DFT results

## Mn2FeTaO6 (R3), neutral Mn vacancy (site 2 of 2), 40-atom cell, from the pure elements
r2SCAN meta-GGA results
formation energy: 2.83 eV

## Ni2Al9 (P21/c), neutral vacancy on the nickel sublattice (VNi), 44-atom cell, Al-rich
r2SCAN+rVV10 results
formation energy: 0.73 eV

## Pt9Pd2Au (P4/mmm), neutral vacancy on the platinum sublattice (VPt) (site 2 of 4), 24-atom cell, from the pure elements
r2SCAN meta-GGA results
remark: doubtful
formation energy: 0.80 eV

## SnGe7Si4 (Pm), neutral vacancy on the germanium sublattice (VGe) (site 4 of 7), 24-atom cell, from the pure elements
DFT (PBEsol) results
remark: doubtful
formation energy: 2.45 eV

## Sr2ZnGa4Al3 (P-4m2), neutral Al-on-Ga antisite (site 1 of 3), 30-atom cell, from the pure elements
optPBE-vdW results
remark: doubtful: it includes the strain energy of another functional's geometry
formation energy: 0.16 eV

## AlB3P4 (R3m), neutral vacancy on the boron sublattice (VB) (site 2 of 3), 32-atom cell, from the pure elements
DFT-LDA results
remark: doubtful: it includes the strain energy of another functional's geometry
formation energy: 3.31 eV

## NbAuAl2 (P4/mmm), neutral vacancy on the aluminum sublattice (VAl), 32-atom cell, from the pure elements
SevenNet-0 (machine-learned potential) results
formation energy: 1.93 eV

## ScAuGa (P63/mmc), neutral Ga vacancy, 36-atom cell, from the pure elements
r2SCAN meta-GGA results
remark: doubtful
formation energy: 1.71 eV

## La2AuAl7 (P4mm), neutral vacancy on the lanthanum sublattice (VLa) (next to 16 Al), 40-atom cell, from the pure elements
r2SCAN+SOC results
formation energy: 3.67 eV

## Y4Rh3Pd (P4/mmm), neutral vacancy on the rhodium sublattice (VRh) (site 1 of 3), 32-atom cell, from the pure elements
HSE06 hybrid DFT results
remark: doubtful: it includes the strain energy of another functional's geometry
formation energy: 1.95 eV

## V2MnBr6 (C2/m), neutral vacancy on the bromine sublattice (v_{Br}) (next to 1 Mn and 2 V), 27-atom cell, from the pure elements
DFT-LDA results
remark: not the ground state; doubtful: it includes the strain energy of another functional's geometry
formation energy: 4.36 eV

## K3WO3F3 (R3), neutral vacancy on the oxygen sublattice (VO), 30-atom cell, from the pure elements
r2SCAN meta-GGA results
formation energy: 5.48 eV

## VCrIr6 (P-6m2), neutral vacancy on the iridium sublattice (v_{Ir}) (site 1 of 2), 24-atom cell, from the pure elements
DFT-LDA results
remark: doubtful: it includes the strain energy of another functional's geometry
formation energy: 3.71 eV

## MgNi4P2 (P42/mnm), neutral Ni vacancy, 28-atom cell, from the pure elements
DFT (PBEsol) results
formation energy: 1.49 eV

## Ga4AlAs2Sb3 (Cm), neutral vacancy on the gallium sublattice (VGa) (next to 2 As and 2 Sb), 30-atom cell, from the pure elements
r2SCAN meta-GGA results
formation energy: 2.87 eV

## K2PbHfSe4 (P2/m), neutral K-on-Pb antisite, 32-atom cell, from the pure elements
SCAN+rVV10 results
remark: doubtful: it includes the strain energy of another functional's geometry
formation energy: -0.54 eV

## Ca4Au5In (P4/mmm), neutral vacancy on the indium sublattice (VIn), 40-atom cell, from the pure elements
DFT (PBEsol) results
formation energy: 0.82 eV

## TiMo3 (Cmmm), neutral Ti-on-Mo antisite (next to 6 Mo and 2 Ti), 36-atom cell, Mo-rich
r2SCAN+rVV10 results
formation energy: 0.09 eV

## TiAgCuAl9 (P4mm), neutral silver antisite on the aluminum site (AgAl) (next to 8 Al and 4 Ti), 24-atom cell, from the pure elements
PET-OMat-S (machine-learned potential) results
formation energy: 0.41 eV

## Ca3YAu4 (Im-3m), neutral oxygen interstitial (O_{i}), 32-atom cell, from the pure elements
optB86b-vdW results
remark: doubtful: it includes the strain energy of another functional's geometry
formation energy: -3.57 eV

## La5Sb3Br (P63/mcm), neutral vacancy on the lanthanum sublattice (VLa) (8-fold site), 36-atom cell, from the pure elements
SevenNet-0 (machine-learned potential) results
formation energy: 0.67 eV

## Fe4PdNi7 (P-1), neutral Fe vacancy (next to 3 Fe and 9 Ni), 24-atom cell, from the pure elements
r2SCAN meta-GGA results
formation energy: 1.73 eV

## In2GaAl3Sb6 (P-4m2), neutral Sb-on-In antisite, 24-atom cell, from the pure elements
AM05 results
remark: doubtful: it includes the strain energy of another functional's geometry
formation energy: 1.51 eV

## Ta5VCN5 (P3m1), neutral C-on-N antisite (site 1 of 5), 48-atom cell, from the pure elements
DFT (PBEsol) results
formation energy: 1.87 eV